{"compound": "Ba3TaTi2O9", "space_group": "P-3m1, No. 164", "method": "PBEsol+U", "remark": "doubtful: it includes the strain energy of another functional's geometry", "alloy formation enthalpy from the Pm-3m parent compounds BaTiO3 and BaTaO3 [meV per atom]": -33}